GGA-PBEsol gives the band of the antisymmetric Mo-Cl stretch of Cl bonded to Mo (the lower in wavenumber of 2 such; one mode per cell) at the reacting site after the step Si-H* + MoCl5 → Si-MoCl4* + HCl on Si(100)-(2×1), with one H on each dimer atom (1.2 nm² cell) (remark: not checked against measurements; the product may have lower forms) an IR intensity per cell with the field normal to the surface of 0.0 km/mol.
r2SCAN+rVV10 predicts that the band of the antisymmetric C-O stretch of O bonded to C and Hf (one mode per cell) at the reacting site after the step OH* + CF3COOH → O2CCF3* + H2O on hydroxylated monoclinic HfO₂(1̄11) slab carrying 2.3 bridging and 2.3 terminal OH groups per square nanometer (1.3 nm² cell) (remark: not checked against measurements; the product may have lower forms) has an IR intensity per cell with the field normal to the surface of 0.1 km/mol.
rev-vdW-DF2 gives the band of the O-H stretch of OH bonded to Si (one mode per cell) at the reacting site before the step O-H* + SiMe3(OEt) → O-SiMe3* + EtOH on a-SiO₂ surface at a coverage of 4.1 OH/nm² (1.5 nm² cell) (remark: not checked against measurements; one small patch, and a learned potential made the glass) an IR intensity per cell with the field normal to the surface of 3.7 km/mol.
rev-vdW-DF2 gives the band of the rock of CH3 bonded to N (mixed with the antisymmetric Hf-N stretch of N bonded to two C and Hf; the 3rd highest in wavenumber of 3 such; 2 modes per cell) at the reacting site after the step N-H* + Hf(NMe2)4 → N-Hf(NMe2)3* + HNMe2 on β-Si₃N₄(0001) functionalized with NH₂ at 6.0/nm² and NH at 6.0/nm² (1.5 nm² cell) (remark: not checked against measurements; the product may have lower forms) an IR intensity per cell with the field normal to the surface of 9.3 km/mol.
rev-vdW-DF2 predicts that the band of the rock of CH3 bonded to N (the 2nd highest in wavenumber of 3 such; one mode per cell) at the reacting site after the step Ge-H* + SiMe3(NMe2) → Ge-NMe2* + SiHMe3 on (2×1)-reconstructed Ge(100) surface with each dimer atom capped by a single H (1.3 nm² cell) (remark: not checked against measurements; the product may have lower forms) has an IR intensity per cell with the field normal to the surface of 1.0 km/mol.
GGA-PBEsol gives the band of the Ge-H stretch of GeH bonded to Ge and two Si (one mode per cell) at the reacting site after the step Si-H* + Hf(NMe2)4 → Si-Hf(NMe2)3* + HNMe2 on H-saturated Si₀.₅Ge₀.₅(100)-(2×1) with one H per dimerized surface atom (1.2 nm² cell) (remark: not checked against measurements; one random arrangement of the alloy; the product may have lower forms; rough, from few k-points) an IR band intensity per simulation cell (sum over both field directions parallel to the surface) of 33 km/mol.
GGA-PBEsol gives the band of the rock of CH3 bonded to C (mixed with the C-C stretch of CH3 bonded to C; the 3rd highest in wavenumber of 3 such; 3 modes per cell) at the reacting site after the step AsH2C(CH3)3(g) → AsHC(CH3)3* + H* (at two bonded surface atoms (bare Al and bare As)) on clean AlAs(110) (1.4 nm² cell) (remark: not checked against measurements; the product may have lower forms) an IR intensity per cell with the field normal to the surface of 0.2 km/mol.
GGA-PBEsol predicts that the band of the bend of OH bonded to two Al (the highest in wavenumber of 3 such; 4 modes per cell) at the reacting site before the step O-H* + O-HfCl3* → (O)2HfCl2* + HCl (earlier: HfCl4 binds at O-H and loses Cl as HCl) on hydroxylated α-Al2O3(0001), with 15.3 bridging OH per nm² (1.4 nm² cell) (remark: not checked against measurements; rough, from few k-points) has an IR band intensity per simulation cell (sum over both field directions parallel to the surface) of 640 km/mol.
GGA-PBEsol gives the band of the C-C stretch of CH3 bonded to C (mixed with the rock of CH3 bonded to C; skeletal bend at S bonded to C and three Ru; one mode per cell) at the reacting site after the step EtSH → SEt* + H* (EtSH dissociates at a bond to H) on clean Ru(0001) surface (1.0 nm² cell) (remark: not checked against measurements; the product may have lower forms) an IR intensity per cell with the field normal to the surface of 0.5 km/mol.
rev-vdW-DF2 gives the band of the rock of NH2 bonded to Al (the higher in wavenumber of 2 such; one mode per cell) at the reacting site after the step N-H* + Hf(NMe2)4 → N-Hf(NMe2)3* + HNMe2 on AlN(101̄0) with 1 ML NH₂ atop surface Al and 1 ML H atop surface N (one per site) (0.9 nm² cell) (remark: not checked against measurements; the product may have lower forms; less sure, as it couples to atoms that were held) an IR intensity per cell with the field normal to the surface of 2.2 km/mol.
GGA-PBEsol predicts that the band of the bend of OH bonded to two Ga (the highest in wavenumber of 6 such; 2 modes per cell) on hydroxylated (010) surface of β-Ga₂O₃ with terminal and bridging OH densities of 5.8 and 5.8 nm⁻² respectively (1.4 nm² cell) (remark: not checked against measurements; rough, from few k-points) has an IR band intensity per simulation cell (sum over both field directions parallel to the surface) of 680 km/mol.